Calculated properties

With MACE-MPA-0 (machine-learned potential), we obtain for NaLaZr2O6 (C2/c) an E_f of -3.21 eV atom⁻¹. With DFT-PBEsol, we obtain for Ti3WZrC5 (R3m) an E_f of -0.73 eV atom⁻¹. Calculations on TiAl2N3 (Cmmm) with MACE-MPA-0 (machine-learned potential) yield an E_f of -1.29 eV atom⁻¹. Calculations on BaSrCa2Zn4Si4 (C2/m) with PET-MAD-S 1.6 (machine-learned potential) yield an E_f of -0.52 eV atom⁻¹. With DFT-PBEsol, we obtain for AlFe3Nb2 (P4/mmm) an E_f of -0.24 eV atom⁻¹. With DFT-PBEsol, we obtain for FeMn5Pt6 (C2/m) (remark: not the ground state) an E_f of -0.11 eV atom⁻¹. With SevenNet-l3i5 (machine-learned potential), we obtain for CrV2HfC4 (R3m) an E_f of -0.42 eV atom⁻¹. Calculations on GaNb4Te8 (F-43m) with DFT-PBEsol yield an E_f of -0.44 eV atom⁻¹. Calculations on Si3NbO8 (Cmmm) with DFT-PBEsol yield an E_f of -2.05 eV atom⁻¹. Calculations on Ni7Ir5 (P3m1) with SevenNet-0 (machine-learned potential) yield an E_f of 0.07 eV atom⁻¹. Calculations on AgPt2IrO6 (R3) with vdW-DF-cx (remark: doubtful: it includes the strain energy of another functional's geometry) yield an E_f of -0.52 eV atom⁻¹. With DFT-r2SCAN, we obtain for Pb4BeS3Se2 (I4/mmm) an E_f of -0.58 eV atom⁻¹. Calculations on Sn2NbS6 (R-3) with r2SCAN+rVV10+SOC (remark: doubtful: it includes the strain energy of another functional's geometry) yield an E_f of -0.75 eV atom⁻¹. Calculations on IrAlCo4Ti2 (P4/mmm) with MACE-MPA-0 (machine-learned potential) yield an E_f of -0.46 eV atom⁻¹. Calculations on NaZnCdInS4 (P1) (P1 order with 80% unlike pairs) with MACE-MPA-0 (machine-learned potential) yield an E_f of -0.74 eV atom⁻¹. Calculations on Hg2Pt2Ga (Immm) with PET-OMat-S (machine-learned potential) yield an E_f of -0.20 eV atom⁻¹.